First-principles data

[LDA] In4Al2N4AsP in Cm, +2% strain applied along the [010] axis: atomic volume = 16.9 Å3/atom
[PBE] LaSnScTiO6 in F-43m (remark: doubtful): effective mass of electrons = 0.97 m₀
[PBE] MgCdZn4O6 in Cm, -2.4% uniaxial strain along [010]: longest Mg bond length in the first coordination shell = 2.008 Å, avg. transverse strain εT = 0.810 %
[PBE] ZrCr2Pd9 intermetallic in I4/mmm: ΔHf = -0.32 eV atom⁻¹
[optB88-vdW] HfPtSe3Te in P3m1, +2% biaxial strain in the (0001) plane: atomic volume = 26.3 Å3/atom
[r2SCAN] hafnium zirconium nitride (Hf3Zr4N7) in C2/m, biaxial ε∥ = +2%, (100) plane: electronic DOS in a window of about ±0.4 eV centered on the Fermi energy = 0.322 states/eV per atom
[PBE] tin platinum sulfide (SnPtS4), sheet, under an in-plane biaxial strain of +3.6%: E(ε) − E(0) = 28.75 meV/atom, mean normal membrane stress (tension positive) = 3.097 N/m
[PBEsol] lead strontium fluoride (PbSr3F8) in C2/m: effective mass of electrons = 0.79 m₀